Calculated properties

Calculations on the (010) surface of K2SiN2 [Ibam] with r2SCAN yield a surface energy σ of 0.39 J/m^2.